Calculated properties

ωB97M-V//r2SCAN+rVV10 with a CCSD(T) cluster correction run on α-cristobalite SiO2(101) with single silanols (one OH per surface Si) at 4.9 per nm², reaction O-Si(OEt)3* + H2O → O-Si(OH)(OEt)2* + EtOH (co-reactant's ligand exchange; following O-H* + Si(OEt)4 → O-Si(OEt)3* + EtOH; the grafted Si is bonded to one O of the surface), 1.63 nm² cell (remark: r2SCAN+rVV10 missed its lab check on barriers; a higher saddle may lie on the way; the saddle covers only part of the step) finished: surface reaction barrier from the adsorbed reactant, E_act = 1.49 eV, E_TS relative to separated reactants = 0.82 eV, E_a,rev (from adsorbed products) = 0.86 eV
r2SCAN+rVV10 run on otherwise H-covered Si(001)-2×1, reaction SiH3Cl(g) → SiH3* + Cl* (dissociative adsorption) at the two atoms of one dimer (bare Si and bare Si), 2.36 nm² cell (remark: this method missed its lab check on barriers) finished: surface reaction barrier from the adsorbed reactant, E_act = 0.17 eV, E_TS relative to separated reactants = -0.26 eV, reverse activation barrier E_a(rev) = 2.21 eV, overall activation energy, largest rise from any state to a later one = 0.17 eV